We ran RPBE on rescaled r2SCAN geometries on the Cu-O pair (Cu on Al's site and interstitial O) in Al (Fm-3m, cubic) (108-site supercell, pair separation 4.43 Å, 1 common host neighbor, O coordinated by 4 Al) (remark: not checked against measurements; may not be converged with the k-mesh) and found that its binding energy (positive for attraction) is 0.002 eV.
We ran HSE06 at r2SCAN's lattice on aluminum substituting for scandium adjacent to nitrogen substituting for oxygen in C-type Sc2O3 (q = 0, point group C1) and found that its N–Al bond length at the defect is 1.975 Å and its ⟨d(Al–O)⟩ over 4 O neighbors of the defect Al is 1.981 Å.
When Pd migration by the vacancy mechanism in ZrC (Fm-3m) (on C's site, paired with a vacancy of C, rich limits set by the pure elements or spontaneous vacancies, ignoring other compounds) is calculated with r2SCAN (remark: this method missed its lab check; diffusion in real samples may be far faster), the diffusion activation energy at the equilibrium vacancy concentration under Zr-rich conditions is 3.09 eV and the diffusion activation energy at the equilibrium vacancy concentration under C-rich conditions is 4.23 eV.
When a C atom (in C2H6Al; bonded to 3 H and Al; one of 2 alike) of the adsorbed product of the step O-H* + AlMe3 → O-AlMe2* + CH4 on Si0.5Ge0.5(100) with OH and H coadsorbed at the Si and Ge sites, respectively, of every dimer, on alternate sides of the row (adsorption density 0.82 nm⁻²) is calculated with PBEsol ΔSCF on r2SCAN+rVV10 geometries (remark: its lab check passed, but had no case like this; one random arrangement of the alloy; the product may have lower forms), the EB(C 1s) (adsorbate-free surface E_vac = 0, calibrated to one experimental line) is 288.66 eV.
We ran optB86b-vdW on a bilayer of α-In2Se3-type Al2Te3 (fourfold side down) sliding from AbBcA BcCaB to AbBcA CaAbC stacking (stacking sequence read from the bottom up, capital letters denote anions) (remark: not checked against measurements; rough, as the gap is nearly or fully closed; sensitive to the choice of valence shells; a change to the β form may be easier than sliding) and found that its sliding barrier (out of AbBcA BcCaB stacking) is 25.48 meV per unit cell, its sliding barrier per area (out of AbBcA BcCaB stacking) is 1.759 meV/Å² and its sliding barrier (out of AbBcA CaAbC stacking) is 16.64 meV per unit cell.
We ran RPBE//r2SCAN+rVV10 on the reaction GeCl3* → GeCl2* + Cl* (decomposition of an adsorbed fragment; the group's Cl moves to a surface Ge atom that is two bonds from its site, and its Ge atom bonds to a surface Ge atom that is bonded to its site) at neighbouring atoms of two dimers in one row (Ge-GeCl3 and Ge-Cl) on clean Ge(001)-(2×1) apart from the reaction site (2.56 nm² simulation cell) (remark: not checked against measurements; other bonds change too; the surface rearranged as it relaxed) and found that its reaction energy (ΔE_rxn) is 0.27 eV.
When an O atom (bonded to 1 Ga and 2 Zn; 2.75 Å from the defect) at an O vacancy (charge +2; the missing O was bonded to 1 Ga and 2 Zn; nearest metals Zn at 1.9 Å, Ga at 2.4 Å, Zn at 2.4 Å, Ga at 2.7 Å and Zn at 2.8 Å) in amorphous Ga-Zn oxide (Ga:Zn = 1:1) is calculated with r2SCAN (remark: such values missed their lab check; a learned potential made the glass), the ¹⁷O quadrupolar coupling constant C_Q is 5.15 MHz and the η (EFG) is 0.40.
We ran HSE06 on V_Si near the interface of SiO2 on the polar faces of 4H-SiC, model 4 (6.4 Å deep in 4H-SiC from interface 2, SiO2 on the (000-1) C face, 4-fold C-coordinated site) (remark: one site in one model; the defect moves or rebonds away from this site; a broken-symmetry spin state; this method missed its lab check) and found that its (+1/0) charge transition level above the VBM of 4H-SiC is 1.98 eV, its EC − ε(+1/0) of 4H-SiC is 1.15 eV, its Fermi level above the amorphous SiO2 VBM at which charge states +1 and 0 have equal formation energy is 4.52 eV, its thermodynamic transition level (+1/0), energy below the conduction band minimum of amorphous SiO2 is 2.95 eV, its (0/-1) charge transition level above the VBM of 4H-SiC is 2.15 eV and its EC − ε(0/-1) of 4H-SiC is 0.99 eV.
When technetium substituting for aluminum in AlN (charge -2, spin 2, about Cs symmetry, nucleus: Al with 4 N at 1.81 to 1.92 Å, 3.27 Å from the atom with the most spin, mean of 2 alike) is calculated with HSE06 (remark: the isotropic part lacks core polarization), the ²⁷Al isotropic hyperfine coupling constant is 3.10 MHz and the ²⁷Al anisotropic hyperfine constant b (A∥ = a + 2b) is -0.38 MHz.
When an O atom (bonded to 3 In; 3.27 Å from the defect) (the lower in coupling of 2 such) at interstitial H (charge -1; as a hydroxyl; nearest metals In at 2.7 Å, In at 2.8 Å, In at 2.9 Å, In at 3.2 Å and In at 3.7 Å) in amorphous In2O3 (a-In2O3) is calculated with r2SCAN (remark: such values missed their lab check; a learned potential made the glass; metals trap two of the electrons, and in HSE06 such forms are almost never as stable as charge +1), the ¹⁷O quadrupolar coupling constant C_Q is 6.20 MHz and the η (EFG) is 0.17.
We ran DD-PBE0 on HSE06 geometries on bismuth substituting for hafnium in monoclinic HfO2 (P21/c, monoclinic) (charge 0, spin 1/2, about C1 symmetry, nucleus: Hf with 7 O at 2.03 to 2.24 Å, 3.93 Å from the atom with the most spin) (remark: this charge is never the stable one) and found that its ∫(ρ↑ − ρ↓) dV over the atom's Voronoi cell is 0.006 electrons.
We ran HSE06 on a tellurium substitutional adjacent to a tellurium substitutional in Si (charge +1, spin 1/2, about C3v symmetry, nucleus: Si with 4 Si at 2.36 Å, 4.48 Å from the atom with the most spin, mean of 3 alike) (remark: probably depends on the cell's size) and found that its ∫(ρ↑ − ρ↓) dV over the atom's Voronoi cell is 0.002 electrons and its spin-up minus spin-down s occupation in the atom's PAW sphere is 0.002 electrons.